Task: estimate the harmonic transition-state theory on rev-vdW-DF2 result for RhCl(PF3)2(ads) → Rh(PF3)2(ads) + Cl(ads) on the Rh(211) surface (remark: this method missed its lab check on barriers; it probably has a faster way to split).
Answer: log10 of the backward rate constant in s⁻¹ (300 °C, per site at unit coverages) 6.8 and log10 of the reaction probability per collision from the gas (300 °C) 0.0

Task: estimate the rev-vdW-DF2 result for the band of the symmetric N-C stretch of CH3 bonded to N (mixed with the rock of CH3 bonded to N; one mode per cell) at the reacting site before the step NMe2* + H* → HNMe2 (earlier: HNMe2 dissociates at a bond to H) on clean Ru(0001) surface (computational cell 1.0 nm² in area) (remark: such values missed their lab check in r2SCAN+rVV10).
Answer: harmonic wavenumber 902 cm-1

Q: What does PBEsol ΔSCF on r²SCAN+rVV10 geometries give for an S atom (in C6H5S; bonded to C, and to 3 Mo of the surface) of reacted PhSH (split into C6H5S (on Mo) and H (on Mo)) on clean Mo(110) surface (adsorbate coverage of 0.89 per nm²) (remark: not checked against measurements; other products may be lower)?
A: The core-level S 2p3/2 binding-energy shift (relative to S bonded to H and C in gaseous PhSH, after adding the adsorbate-free surface's work function) is -1.78 eV.

Task: estimate the LAK + Landauer transport result for S substituting for Cu at the (211) twin boundary in θ-CuAl2 (1.36 solutes per nm² of boundary) (remark: the same calculation in r2SCAN missed its lab check on pure metals' clean boundaries; may include another fault beside the boundary; may not be converged).
Answer: specific resistance added to the clean boundary's 0.201 fΩ m², specific resistance 1.15 fΩ m², mean electron reflection probability 51.7 % and Landauer conductance per area 0.4505 ×10¹⁵ S/m²